Simulation summary

r²SCAN+rVV10 gives rhombohedral Au1 Ir3 La8 Te4 [R-3m] an electrons per atom (filled shells, La 5d) of 2.0, a band centre from the Fermi level (filled shells, La 5d) of -2.61 eV, an electrons per atom (filled shells, La 4f) of 0.2, a band centre from the Fermi level (filled shells, La 4f) of -2.15 eV, an electrons per atom (filled shells, Ir 5d) of 8.1 and a band centre from the Fermi level (filled shells, Ir 5d) of -2.48 eV.
r²SCAN predicts that Ca3Sc2Ge3O12 garnet has an electrons per atom (filled shells, O 2p) of 5.1 and a band centre from the valence band top (filled shells, O 2p) of -1.77 eV.
r²SCAN predicts that monoclinic Ag2 Au8 Mg1 [C2/m] has an electrons per atom (filled shells, Ag 4d) of 9.9, a band centre from the Fermi level (filled shells, Ag 4d) of -4.58 eV, an electrons per atom (filled shells, Au 5d) of 9.8 and a band centre from the Fermi level (filled shells, Au 5d) of -4.44 eV.
r²SCAN gives monoclinic O1 Sc4 Sn1 [C2/c] an electrons per atom (filled shells, Sc 3d) of 1.8, a band centre from the Fermi level (filled shells, Sc 3d) of -1.31 eV, an electrons per atom (filled shells, Sn 5s) of 1.5, a band centre from the Fermi level (filled shells, Sn 5s) of -7.68 eV, an electrons per atom (filled shells, Sn 5p) of 3.2 and a band centre from the Fermi level (filled shells, Sn 5p) of -2.61 eV.